| Compound | Functional | Remark | Result |
|---|---|---|---|
| ScVO4 (101)/GaAs (110) interface | r2SCAN+rVV10 | - | interfacial work of separation 0.42 J/m^2; minimum distance across the interface d_min 2.05 angstrom; interfacial dipole -0.91 eV |
| Pd (100)/ZnAl2O4 (110) interface | r2SCAN+rVV10 | this method failed a lab check: work of separation | interfacial work of separation 1.47 J/m^2 |
| Zn3Mo2O9 (001)/LuNbO4 (010) interface | r2SCAN+rVV10 | - | interfacial work of separation 1.19 J/m^2; minimum distance across the interface d_min 2.21 angstrom; interfacial dipole -0.69 eV |
| TaSb2 (10-1)/ZrS2 (0001) interface | r2SCAN+rVV10 | this method failed a lab check: work of separation | interfacial work of separation 0.28 J/m^2 |
| Sr2Ge (001)/SnWO4 (010) interface | r2SCAN+rVV10 | - | interfacial work of separation 1.35 J/m^2; minimum distance across the interface d_min 2.41 angstrom; interfacial dipole -1.27 eV |
| Ba2ZrO4 (001)/CuGaO2 (01-12) interface | r2SCAN+rVV10 | - | interfacial work of separation 1.02 J/m^2; minimum distance across the interface d_min 1.95 angstrom; interfacial dipole -2.52 eV |
| Ti2AlN (0001)/cubic LaAlO3 (110) interface | r2SCAN+rVV10 | this method failed a lab check: work of separation | interfacial work of separation 2.62 J/m^2 |
| Hf5Te4 (110)/YH2 (111) interface | r2SCAN+rVV10 | - | interfacial work of separation 1.09 J/m^2; minimum distance across the interface d_min 2.07 angstrom; Φ(film) − Φ(substrate) 0.57 eV |